Calculated properties

At the r2SCAN meta-GGA level, tetragonal PTO in P4mm (remark: without LO-TO splitting) shows a highest zone-center phonon frequency of 742 cm⁻¹. As measured, it has a highest zone-centre phonon of 794 cm⁻¹ (tetragonal, single crystal, A1(LO3) mode, Raman).
According to r2SCAN meta-GGA, B1 Ga1 N2 in P-4m2 (remark: without LO-TO splitting) has a highest zone-center phonon frequency of 944 cm⁻¹.
According to DFT (PBEsol), B2 W0.5Mo0.5 in Pm-3m (remark: without LO-TO splitting) has a highest zone-center phonon frequency of 189 cm⁻¹.
According to PET-OMat-S (machine-learned potential), Ga8 Y3 in Immm (remark: without LO-TO splitting) has a highest zone-center phonon frequency of 269 cm⁻¹.